First-principles data

compound, system, theory, remark, molybdenum 3d5/2 electron binding energy below the Fermi level after calibration against a single experimental peak [eV], Mo 3d5/2 relative binding energy (substrate line set to zero) [eV], Mo 3d5/2 initial-state shift vs. the substrate line [eV], "Mo 3d5/2 XPS shift due to final-state effects, measured from the substrate's own peak [eV]"
uncovered (110) face of molybdenum, "surface Mo atom (bonded to H and 10 Mo, and to C and Hf of the adsorbate; 0.1 Å above the adsorbate-free surface's top heavy atom; one of 2 alike) beside reacted HfCp2Me2 (split into C11H13Hf (on Mo) and CH3 (on Mo)), coverage 0.89 per nm²", r2SCAN ΔSCF on r2SCAN+rVV10 geometries, "its lab check passed, but had no case like this; other products may be lower", 227.72, -0.18, -0.03, -0.15